formula; system; functional; remark; result
clean (0001) facet of Ru; "reaction Ru(C6H6)(chd) → Ru(chd)* + C6H6* (Ru(C6H6)(chd) = (benzene)(1,3-cyclohexadiene)ruthenium) at a full inhibitor layer of acetylacetone (enol) (bound by Hacac → C5H7O2* + ½ H2; 2.5 per nm²), surface cell area 1.57 nm²"; optB88-vdW//r²SCAN+rVV10; "not checked against measurements; from a constrained structure, not a true saddle; the inhibitors move aside, over an unknown barrier; the true top may be higher"; "energy of the transition state with respect to the separated reactants 1.47 eV; ΔE‡ (from the adsorbed state) 2.49 eV; ETS(inhibited) − ETS(uninhibited), each at its best site 3.86 eV"
a-Ta2O5 (4.7 OH/nm²); "reaction O-H* + MoO2Cl2 → O-MoOCl2(OH)* at a full inhibitor layer of aniline (bound by aniline + OH* → C6H6N* + H2O; 3.9 per nm²), less one molecule per cell,, surface cell area 1.27 nm²"; HSE06-D3(BJ)//r²SCAN+rVV10; "not checked against measurements; an unconfirmed saddle; one patch of a glass that a learned potential made; the slab has a lower form"; "energy of the transition state with respect to the separated reactants 0.34 eV; ΔE‡ (from the adsorbed state) 1.11 eV; ETS(inhibited) − ETS(uninhibited), each at its best site 2.08 eV"
amorphous MoO3 with 4.1 OH/nm² (model of the native oxide on Mo); "reaction O-H* + HfCl4 → O-HfCl3* + HCl at a full inhibitor layer of aniline (bound by aniline + OH* → C6H6N* + H2O; 2.7 per nm²), less one molecule per cell,, surface cell area 1.46 nm²"; r²SCAN+rVV10; "not checked against measurements; from a constrained structure, not a true saddle; one patch of a glass that a learned potential made"; "energy of the transition state with respect to the separated reactants -0.82 eV; ΔE‡ (from the adsorbed state) 0.55 eV; ETS(inhibited) − ETS(uninhibited), each at its best site -0.14 eV"
amorphous Si3N4 with 4.3 NH2 and 4.3 NH per nm²; "reaction N-H* + Ru(PhEt)(Et-chd) → N-Ru(Et-chd)(PhEt·H)* (Ru(PhEt)(Et-chd) = (1-ethyl-1,4-cyclohexadiene)(ethylbenzene)ruthenium) at a full inhibitor layer of acetic acid (bound by AcOH + NH2* → C2H3O2* + NH3; 4.3 per nm²), less one molecule per cell,, 1.16 nm² cell"; HSE06-D3(BJ)//r²SCAN+rVV10; "not checked against measurements; a spectator ligand has slipped on or left its metal; an unconfirmed saddle; its edge-sharing tetrahedra may be unusually reactive; one patch of a glass that a learned potential made; the slab has a lower form"; "energy of the transition state with respect to the separated reactants 1.83 eV; ETS(inhibited) − ETS(uninhibited), each at its best site 0.85 eV"
amorphous TiO2 with 4.1 OH per nm²; "reaction [C6H5N]H* + Ru(EtCp)2 → [C6H5N]Ru(EtCp)* + EtCpH (Ru(EtCp)2 = bis(ethylcyclopentadienyl)ruthenium) at a full inhibitor layer of aniline (bound by aniline + OH* → C6H6N* + H2O; 2.7 per nm²), less one molecule per cell,, 1.46 nm² cell"; optB88-vdW//r²SCAN+rVV10; "not checked against measurements; an unconfirmed saddle; one patch of a glass that a learned potential made"; "energy of the transition state with respect to the separated reactants 0.89 eV; ΔE‡ (from the adsorbed state) 2.29 eV"
a-SiO2 (4.1 OH/nm²); "reaction [C7H17NO2Si]H* + Hf(NMe2)4 → [C7H17NO2Si]Hf(NMe2)3* + HNMe2 (Hf(NMe2)4 = tetrakis(dimethylamido)hafnium) at a full inhibitor layer of (3-aminopropyl)triethoxysilane (bound by APTES + H* → SiC7H18NO2* + C2H6O; 1.4 per nm²), less one molecule per cell,, surface cell area 1.45 nm²"; r²SCAN+rVV10; "not checked against measurements; one patch of a glass that a learned potential made; the slab has a lower form"; energy of the transition state with respect to the separated reactants -0.36 eV
bare Cu(111); "reaction [CH3S]* + Hf(NMe2)4 → NMe2* + [CH3S]Hf(NMe2)3 (Hf(NMe2)4 = tetrakis(dimethylamido)hafnium) at a full inhibitor layer of methanethiol (bound by MeSH → CH3S* + ½ H2; 6.1 per nm²), 1.48 nm² cell"; rev-vdW-DF2//r²SCAN+rVV10; "not checked against measurements; a lower path may exist; an unconfirmed saddle"; "energy of the transition state with respect to the separated reactants 1.80 eV; ΔE‡ (from the adsorbed state) 2.39 eV"
porous OSG low-k dielectric (SiCOH) with Si:CH3 = 3:2 (represented by Si27C18O45H54); reaction Si-O + H2O → Si-OH + H-O of one molecule with one Si-O bond, single 1.61 Å bond picked for low TS energy, attacked Si 4-fold coordinated by O, leaving O 2-fold coordinated by Si, bond angle at that O 133°; PBE0-D3(BJ) on r²SCAN+rVV10 geometries; "barely checked against measurements; the glass is a bond-switching model; probably about 0.2 eV too low, to judge by coupled cluster on molecules"; "ΔE‡ (relative to the separated gas molecule and glass) 1.05 eV; activation barrier ΔE‡ referenced to the molecule's most stable precursor state at the bond 1.43 eV"
a-Al2O3 (7.2 OH/nm²); "reaction [C6H5N]H* + Ru(EtCp)2 → [C6H5N]Ru(EtCp)* + EtCpH (Ru(EtCp)2 = bis(ethylcyclopentadienyl)ruthenium) at a full inhibitor layer of aniline (bound by aniline + OH* → C6H6N* + H2O; 4.5 per nm²), less one molecule per cell,, surface cell area 1.11 nm²"; ωB97M-V//r²SCAN+rVV10; "not checked against measurements; a higher saddle may lie on the way; one patch of a glass that a learned potential made; the slab has a lower form"; energy of the transition state with respect to the separated reactants 3.28 eV
clean (110) facet of Mo; "reaction [C4H7O]* + Mo(PhEt)2 → [C4H7O]Mo(PhEt)* + PhEt (Mo(PhEt)2 = bis(ethylbenzene)molybdenum) at a full inhibitor layer of butanal (bound by butanal → C4H7O* + ½ H2; 5.9 per nm²), surface cell area 1.54 nm²"; rev-vdW-DF2//r²SCAN+rVV10; "not checked against measurements; a higher saddle may lie on the way; from a constrained structure, not a true saddle; the true top may be higher"; "energy of the transition state with respect to the separated reactants 2.97 eV; ΔE‡ (from the adsorbed state) 3.54 eV"
a-HfO2 (6.7 OH/nm²); "reaction O-H* + HfCl4 → O-HfCl3* + HCl at a full inhibitor layer of iodoethane (bound by EtI → C2H5* + I*; 1.7 per nm²), less one molecule per cell,, surface cell area 1.19 nm²"; r²SCAN+rVV10; "not checked against measurements; one patch of a glass that a learned potential made"; "energy of the transition state with respect to the separated reactants -0.97 eV; ΔE‡ (from the adsorbed state) 1.53 eV; ETS(inhibited) − ETS(uninhibited), each at its best site 0.68 eV; ΔE_rxn (separated reactants → adsorbed products) -1.62 eV; energy of the separated products relative to the separated reactants -1.01 eV"
OH-terminated wz-CoO(0001), 5.7 bridge-bonded OH per nm², a model for cobalt's native oxide; reaction O-H* + HfCp(OMe)3 → O-Hf(OMe)3* + CpH (HfCp(OMe)3 = (cyclopentadienyl)trimethoxohafnium), surface cell area 1.40 nm²; r²SCAN+rVV10; "this method missed its lab check on barriers; other bonds change too"; energy of the transition state with respect to the separated reactants -1.55 eV
Si4O5N2 glass; reaction Si-O + NH3 → Si-NH2 + H-O of one molecule with one Si-O bond, one bond selected for low ETS, r = 1.65 Å, θ(Si–O–Si) = 91°, nearest neighbors of attacked Si: 2 O and 2 N, of leaving O: 2 Si; PBE0-D3(BJ) on r²SCAN+rVV10 geometries; "barely checked against measurements; a learned potential made the glass; probably about 0.2 eV too low, to judge by coupled cluster on molecules"; "ΔE‡ (relative to the separated gas molecule and glass) 0.15 eV; activation barrier ΔE‡ referenced to the molecule's most stable precursor state at the bond 0.62 eV"
hydrogenated amorphous silicon carbonitride (SiCN:H) with 39% H (modelled as Si36N22C28H54); reaction Si-N + H2 → Si-H + H-N of one molecule with one Si-N bond, at one 1.75 Å bond picked for a low transition state, with the attacked Si bonded to 2 N and 2 C, and the leaving N to 1 H and 2 Si at angles of 108° and 115° to the bond; rev-vdW-DF2 on r²SCAN+rVV10 geometries; "barely checked against measurements; the glass is a bond-switching model; probably about 0.2 eV too low, to judge by coupled cluster on molecules; the highest of 2 saddles; the attacked bond doesn't fully break"; "ΔE‡ (relative to the separated gas molecule and glass) 1.54 eV; activation barrier ΔE‡ referenced to the molecule's most stable precursor state at the bond 1.66 eV"
clean (110) facet of W; "reaction Mo(CO)6 → Mo(CO)5* + CO* at a full inhibitor layer of pyrrole (bound by pyrrole → C4H4N* + ½ H2; 4.7 per nm²), less one molecule per cell,, surface cell area 1.48 nm²"; r²SCAN+rVV10; "not checked against measurements; from a constrained structure, not a true saddle"; "energy of the transition state with respect to the separated reactants -0.61 eV; ΔE‡ (from the adsorbed state) 0.32 eV; ETS(inhibited) − ETS(uninhibited), each at its best site 4.99 eV"
BPSG (Si28B6P4O75 model, Si:B:P = 14:3:2); reaction P=O + HF → P(F)-OH of one molecule with one P=O bond, averaged over 3 representative bonds; r²SCAN+rVV10; "barely checked against measurements; the glass is a bond-switching model; probably about 0.2 eV too low, to judge by coupled cluster on molecules"; "ΔE‡ (relative to the separated gas molecule and glass) 0.29 eV; activation barrier ΔE‡ referenced to the molecule's most stable precursor state at the bond 0.92 eV"
bare TiN(100) surface; "reaction [C2H5O]* + MoOCl4 → Cl* + [C2H5O]MoOCl3 at a full inhibitor layer of ethanol (bound by EtOH → C2H5O* + ½ H2; 6.7 per nm²), surface cell area 1.78 nm²"; rev-vdW-DF2//r²SCAN+rVV10; "not checked against measurements; from a constrained structure, not a true saddle"; energy of the transition state with respect to the separated reactants 0.87 eV
amorphous InGaZnO4 with 6.9 OH per nm²; "reaction O-H* + Hf(NMe2)4 → O-Hf(NMe2)3* + HNMe2 (Hf(NMe2)4 = tetrakis(dimethylamido)hafnium) at a full inhibitor layer of aniline (bound by aniline + OH* → C6H6N* + H2O; 4.3 per nm²), less one molecule per cell,, 1.16 nm² cell"; optB88-vdW//r²SCAN+rVV10; "not checked against measurements; one patch of a glass that a learned potential made; the slab has a lower form"; "energy of the transition state with respect to the separated reactants -0.26 eV; ΔE‡ (from the adsorbed state) 0.91 eV; ETS(inhibited) − ETS(uninhibited), each at its best site 1.74 eV; ΔE_rxn (separated reactants → adsorbed products) -0.99 eV; energy of the separated products relative to the separated reactants -0.97 eV"
Cu2O(100) surface bearing 5.6 bridging OH groups per nm², representing the native oxide of copper; "reaction Hf(NMe2)4 → Hf(NMe2)3* + NMe2* (Hf(NMe2)4 = tetrakis(dimethylamido)hafnium) at a full inhibitor layer of acetic acid (bound by AcOH + OH* → C2H3O2* + H2O; 5.6 per nm²), surface cell area 1.43 nm²"; optB88-vdW//r²SCAN+rVV10; "not checked against measurements; a surface atom is drawn up, over an unknown barrier; from a constrained structure, not a true saddle; its electronic state is in doubt"; "energy of the transition state with respect to the separated reactants 1.62 eV; ΔE‡ (from the adsorbed state) 2.24 eV"
amorphous fluorinated silicon oxide (SiOF) with 7 at.% fluorine (simulation cell Si36F8O68); reaction Si-O + H2O → Si-OH + H-O of one molecule with one Si-O bond, one bond chosen as representative, 1.63 Å long, coordination 4 O at the attacked Si and 2 Si at the leaving O, angle at that O 130°; r²SCAN+rVV10; "barely checked against measurements; the glass is a bond-switching model; probably about 0.2 eV too low, to judge by coupled cluster on molecules"; "ΔE‡ (relative to the separated gas molecule and glass) 1.31 eV; activation barrier ΔE‡ referenced to the molecule's most stable precursor state at the bond 1.07 eV"
AlN glass; reaction Al-N + H2 → Al-H + H-N of one molecule with one Al-N bond, single representative site, r(Al–N) = 1.9 Å, 4 N on the attacked Al, 4 Al on the leaving N, angles to the bond 112°/116°/121°; rev-vdW-DF2 on r²SCAN+rVV10 geometries; "barely checked against measurements; a learned potential made the glass; probably about 0.2 eV too low, to judge by coupled cluster on molecules; the search is unsure in glasses with a metal; the attacked bond doesn't fully break"; "ΔE‡ (relative to the separated gas molecule and glass) 2.39 eV; activation barrier ΔE‡ referenced to the molecule's most stable precursor state at the bond 1.19 eV"
SrTiO3 glass; reaction Ti-O + H2O → Ti-OH + H-O of one molecule with one Ti-O bond, averaged over 3 representative bonds; PBE0-D3(BJ) on r²SCAN+rVV10 geometries; "barely checked against measurements; a learned potential made the glass; probably about 0.2 eV too low, to judge by coupled cluster on molecules; the search is unsure in glasses with a metal; at some sites the attacked bond doesn't fully break; at some sites a higher saddle may lie on the way"; ΔE‡ (relative to the separated gas molecule and glass) 0.63 eV
amorphous SiO2 with one OH group to six Si (modelled as Si36O75H6); reaction Si-O + HCl → Si-Cl + H-O of one molecule with one Si-O bond, at one 1.61 Å bond picked for a low transition state, with the attacked Si bonded to 4 O, and the leaving O to 2 Si at an angle of 140° to the bond; r²SCAN+rVV10; "barely checked against measurements; the glass is a bond-switching model; probably about 0.2 eV too low, to judge by coupled cluster on molecules; the highest of 2 saddles; a higher saddle may lie on the way"; "ΔE‡ (relative to the separated gas molecule and glass) 0.68 eV; activation barrier ΔE‡ referenced to the molecule's most stable precursor state at the bond 1.16 eV"
Ge(100) 2×1 with both atoms of every dimer bearing one Cl; "etch step (*Ge)GeCl3 + Cl(g) → *Ge• + GeCl4(g) (Cl• breaking the last Ge-Ge back bond; once the site has reacted with 2 Cl2), 1.28 nm² supercell"; r²SCAN+rVV10; "this method missed its lab check on barriers; includes the strain of a crowded layer; semilocal DFT tends to lower or remove radicals' barriers; without the halogen atom's spin-orbit coupling"; ETS − E_separated reactants -0.02 eV